Compound & Symmetry & Case & observed & Method & Remark & E$_{f}$ [eV/atom] \\
\hline
GaAlAg$_{2}$O$_{4}$ & P-3m1 & 3/3 superlattice & - & r2SCAN+D3(BJ) & - & -1.82 \\
AgCdY$_{2}$ & Fm-3m & - & - & HSE06 & doubtful: it includes the strain energy of another functional's geometry & -0.37 \\
Ga$_{2}$InAsPSb & Pmm2 & 1/1 superlattice & - & PBEsol & - & -0.19 \\
D022 Al$_{3}$Nb & - & - & - & RPA@r2SCAN & - & -0.46 \\
MoCoRhAl3 & P4/mmm & 1 + 1 superlattice & - & r2SCAN & - & -0.57 \\
PtRh$_{3}$ & I4/mmm & - & - & r2SCAN & - & -0.02 \\
CoLaGe$_{3}$ & I4mm & - & - & r2SCAN & - & -0.59 \\
SnPd$_{2}$CaSi & I4mm & - & - & AM05 & doubtful: it includes the strain energy of another functional's geometry & -0.72 \\
WO$_{2}$ & Pnma & - & WO2 (P21/c): formation enthalpy -570 kJ/mol, or -1.97 eV/atom (298 K) & vdW-DF-C09 & doubtful: it includes the strain energy of another functional's geometry & -1.92 \\
PtNiTiSc$_{3}$ & P4/mmm & 1/1 superlattice & - & MACE-MPA-0 (machine-learned potential) & - & -0.53 \\
NbAs & I4$_{1}$md & - & - & r2SCAN & - & -0.80 \\
AgLaPdPtAl2 & P2/m & 1 + 1 superlattice & - & PBEsol & - & -0.78 \\
ZnNi$_{2}$Fe$_{2}$Ta & P-4m2 & 2/2 superlattice & - & LDA & doubtful & -0.21 \\
In$_{4}$AuAg & P-3m1 & 4/4 superlattice & - & PET-OMAD-S (machine-learned potential) & - & -0.03 \\
BiAu$_{4}$In$_{2}$Sb & Amm2 & 1/1 superlattice & - & r2SCAN+D4 & doubtful: it includes the strain energy of another functional's geometry & -0.12 \\
Ni$_{2}$WCrBa$_{2}$As$_{4}$ & C222 & 1/1 superlattice & - & r2SCAN & doubtful: it includes the strain energy of another functional's geometry & -0.70 \\
ZrCa$_{2}$SiO$_{6}$ & P4/mmm & 2/2 superlattice & - & r2SCAN & - & -3.14 \\
TlZn$_{2}$Ta & P4/mmm & - & - & SevenNet-l3i5 (machine-learned potential) & - & 0.25 \\
TiHfGe & P4/nbm & 2/2 superlattice & - & PET-OMat-S (machine-learned potential) & - & -0.57 \\
Ag$_{2}$Y$_{2}$SiGe & P-6m2 & 1/1 superlattice & - & PET-MAD-S 1.6 (machine-learned potential) & - & -0.64 \\
CdSn$_{2}$GeSeSTe$_{2}$ & Pm & 1/1 superlattice & - & HSE06 & doubtful: it includes the strain energy of another functional's geometry & -0.25 \\
Pd$_{3}$Ni$_{3}$V$_{2}$ & Pmmm & 1/1 superlattice & - & PET-OMat-S (machine-learned potential) & - & -0.20 \\
rock salt GaTe & - & - & GaTe (C2/m): formation enthalpy -78.8 kJ/mol (298 K, calorimetry) & r2SCAN+D3(BJ) & - & -0.26 \\
V4C2SnGe & P-3m1 & 2 + 2 superlattice & - & r2SCAN & - & -0.48 \\
Hf2RuRh & P4/mmm & 3 + 3 superlattice & - & PBEsol & - & -0.79 \\
1T-NbS$_{2}$ & P-3m1 & - & NbS2 (phase not stated): formation enthalpy -356 kJ/mol (298.15 K) & RPA@r2SCAN & - & -1.19 \\
TlLiBr$_{2}$Cl$_{2}$ & P2$_{1}$/m & 2/2 superlattice & - & LDA & - & -1.25 \\
PtNiNb & Pmmm & 1/1 superlattice & - & r2SCAN+rVV10 & doubtful: it includes the strain energy of another functional's geometry & -0.49 \\
CoCr$_{2}$B$_{2}$ & Immm & - & - & r2SCAN & - & -0.24 \\
SnCo$_{2}$Ca$_{2}$Si & P2$_{1}$/m & 2/2 superlattice & - & r2SCAN & doubtful: it includes the strain energy of another functional's geometry & -0.35 \\
GaIn$_{3}$Pd$_{2}$ & Pn-3m & - & - & PBEsol & - & -0.39 \\
TiTa & Pmmn & - & - & r2SCAN & - & 0.07 \\